First-principles data

HSE06 without dispersion (on r²SCAN+D3's structures) gives monoclinic N3S3Cl3 (space group P21/m) (scheme: MBD, parts: molecules) a lattice energy (HSE06, no dispersion correction) of -3.5 kJ mol⁻¹.